DFT results

surface reaction SiH2Cl2* → SiH2Cl* + Cl* on the silicon-terminated (111) face of C54-phase TiSi2 at an initial N(CH3)2 coverage of 3.7 per nm², 1.36 nm² of surface per periodic cell by harmonic transition-state theory on rev-vdW-DF2 (remark: this method missed its lab check on clean surfaces' barriers; the layer rearranges into a higher form than its reference, and a lower one may exist) → log10 of the reverse reaction rate per site in s⁻¹ at unit coverages and 300 °C 3.5, common logarithm of the reaction probability per surface collision from the gas phase at 300 °C, layer blocking not included -10.0